The W-Sn pair (WHf–SnHf) in m-HfO2 (charge 0, spin 1, about C1 symmetry, nucleus: Hf with 7 O at 2.05 to 2.25 Å, 3.42 Å from the atom with the most spin) was studied in PBEsol on HSE06 geometries, where its Voronoi spin population of the atom equals 0.010 electrons.

B on C's site next to Cl on C's site in 4H-SiC (space group P63mc) (4H polytype, charge -1, spin 1/2, on the hexagonal site of C and the quasi-cubic site of C, about C1 symmetry, nucleus: C with 4 Si at 1.84 to 1.90 Å, 1.84 Å from the atom with the most spin) was studied in r²SCAN on HSE06 geometries, where its Voronoi spin population of the atom equals 0.033 electrons.